Computed values

We ran DFT (PBE) on KBa$_4$Sb$_3$O (space group I4/mcm, #140) and found that its volume is 37.1 Å³/atom.